Computed values

AM05 run on Mg2Ni3Si (No. 166) finished: density of states within about 0.4 eV of the Fermi energy = 0.447 states/eV per atom
PBEsol run on YbPb (P4/mmm), (101) surface, 11.0 Å film finished: density of states within about 0.2 eV of the Fermi energy = 2.376 states/eV per atom
r2SCAN run on Pd4Bi4TeSe3 (No. 146) finished: formation energy = -0.38 eV atom⁻¹
r²SCAN+rVV10 run on Rb2NaInF6 (Fm-3m), Mn substituting for Na, 1 in 4 (remark: doubtful: the moment doesn't fit the electron count, so bands are partly filled on this k-mesh) finished: total spin magnetic moment of the cell = 5.407 μB, maximum atom-resolved spin moment = 4.444 μB
HSE06 run on Au2Ag12In5 (C2/m) finished: density of states within about 0.4 eV of the Fermi energy = 0.225 states/eV per atom
r2SCAN run on CaMg3Cu3 (P63/m), (0001) surface, 8.4 Å film finished: work function = 3.49 eV
HSE06 run on KCuTe, film, in (11-20) orientation,, thickness: approx. 11 Å, indexing: ordered cell, substitution: Na for outermost K finished: calculated smallest direct gap = 2.234 eV
r2SCAN run on KCoCl3 (No. 194), (10-10) surface, 17.7 Å thick layer finished: magnetic moment = 0.60 Bohr magnetons per atom
SG4 run on Zr6C3N2 (No. 12), (110) surface, 14.1 Å thick layer finished: density of states within about 0.2 eV of the Fermi energy = 0.424 states/eV per atom
HSE06 run on RbLiZnTeS (No. 20) finished: calculated energy band gap = 2.93 eV
r2SCAN run on Sr3La3ScSe8 (R-3m) finished: a = 8.568 Å, lattice parameter c = 21.55 Å
r2SCAN run on Ba4ZrTa2RuO12 (No. 166) finished: formation energy = -3.08 eV atom⁻¹
HSE06+D3(BJ) run on MnCoO4 (C2/m), sheet, 1 layer finished: maximum atom-resolved spin moment = 2.803 μB
PBEsol run on Cd4AtCl7 (No. 1) finished: electron band mass = 0.42 mₑ
r2SCAN run on Ba3Fe2ZnO9 (P-3m1) finished: density of states within about 0.4 eV of the Fermi energy = 0.276 states/eV per atom, spin polarization ratio near the Fermi energy = -29.04 %, maximum atom-resolved spin moment = 2.688 μB
WC run on K4HgP2 (R-3m), (11-20) surface, 5.6 Å film finished: electron affinity = 0.44 eV
PBEsol run on AlGaBi2O8 (Immm) finished: G_VRH = 81.78 GPa, modulus of elasticity (Hill average) = 212.3 GPa, Γ-point frequency of the computational cell's topmost phonon branch = 682.5 cm⁻¹, mixing enthalpy with respect to Cmmm GaBiO4 and Cmmm AlBiO4 = 1.296 meV per atom, Voigt-Reuss-Hill Poisson ratio ν_VRH = 0.298, polycrystalline longitudinal sound velocity = 6.080 km/s
LDA run on Ga8Sb7P (P3m1) (remark: doubtful: it includes the strain energy of another functional's geometry) finished: formation energy = -0.13 eV atom⁻¹
r2SCAN run on CoCu2 (No. 139), (001) surface, 5.5 Å thick layer finished: density of states within about 0.2 eV of the Fermi energy = 0.686 states/eV per atom, spin polarization ratio near the Fermi energy = -54.77 %, maximum atom-resolved spin moment = 1.855 μB
HSE06 run on CaAu10Ag2 (No. 2), substitutional zinc impurity at the silver site, 1 out of 4 finished: density of states within about 0.4 eV of the Fermi energy = 0.236 states/eV per atom
HSE12+SOC run on PbSe (P63/mmc), (10-10) surface, 10.9 Å film finished: calculated smallest direct gap = 0.551 eV; vs lab value: bulk PbSe (rocksalt, Fm-3m): smallest direct gap = 0.29 eV (300 K, direct)
rev-vdW-DF2 run on AgAuCuSn (No. 156), (11-20) surface, 6.3 Å thick layer finished: calculated energy band gap = 0.00 eV
r²SCAN+rVV10 run on pentatitanium trisilicide (Ti5Si3) (No. 140), substitutional germanium impurity at the silicon site (10-fold site), 1 out of 12 finished: density of states within about 0.4 eV of the Fermi energy = 0.977 states/eV per atom
DD-PBE0 run on Ga3AlP4 (No. 24), substitutional antimony impurity at the phosphorus site (next to 1 Al and 3 Ga), 1 out of 16 finished: calculated maximum gap around the Fermi energy = 1.937 eV, calculated ε(lowest unoccupied) − ε(highest occupied) = 1.937 eV
HSE06 run on ScInS3, substitutional lanthanum impurity at the scandium site in a sheet, 1 out of 4 finished: calculated maximum gap around the Fermi energy = 3.055 eV, calculated ε(lowest unoccupied) − ε(highest occupied) = 3.055 eV
HSE06 run on Hg3ZnS4, film, in (010) orientation,, around 8 Å in thickness, indices relative to the ordered structure's axes finished: calculated smallest direct gap = 1.917 eV
r2SCAN run on Pd3Cu (No. 194), (0001) surface, 11.1 Å thick layer finished: work function = 5.14 eV
r2SCAN run on In3Ga5Sb8 (No. 25), substitutional tin impurity at the antimony site (site 2 of 6), 1 out of 16 finished: calculated ε(lowest unoccupied) − ε(highest occupied) = 0.000 eV
BEEF-vdW run on La3Pt4Ge2 (No. 12), (110) surface, 8.0 Å thick layer finished: work function = 3.57 eV
LDA run on SrZnB2O5 (No. 5) finished: calculated maximum gap around the Fermi energy = 3.559 eV, calculated ε(lowest unoccupied) − ε(highest occupied) = 3.559 eV
SG4 run on Y3BiO4Se2 (Amm2) finished: volume per atom = 17.3 A^3/atom
r2SCAN run on Na2AuSn3 (P63/mmc), neutral Na vacancy (16-fold site), 24-atom cell, from the pure elements finished: energy of formation = 1.19 eV